Y3Mg2In (space group P4/mmm)
functional: PBEsol
lowest optical phonon at the zone centre (negative if imaginary): 79.44 cm⁻¹
resistivity from phonons at 300 K (in the basal plane): 46.18 μΩ cm
resistivity from phonons at 300 K (along c): 62.87 μΩ cm
electron-phonon coupling constant λ: 0.356
electrons' mean free path at 300 K: 3.669 nm